tetragonal tungsten triselenide [P4/nmm]; PBEsol; volume 33.5 Å³ per atom
trigonal Zn₂Pb₂S₃Se [P3m1]; r2SCAN; hole effective mass (harmonic mean over directions) 0.739 m_e
PbSnTe2 [P4/mmm]; PBE; density 7.100 g cm⁻³; mean NN distance 3.239 Å; a-axis length 4.581 Å; c-axis lattice parameter 6.477 Å; mean Te-site bond distance (CN = 6) 3.239 Å
orthorhombic titanium iron oxide (TiFeO₄) [C222], under uniaxial strain of +1.5% in the [110] direction; PBEsol; a-axis length 5.191 Å; cell parameter along the b axis 9.433 Å; c-axis lattice parameter 5.295 Å; density 4.296 g cm⁻³; mean NN distance 1.887 Å; shortest center-to-vertex distance in the Ti coordination polyhedron 1.916 Å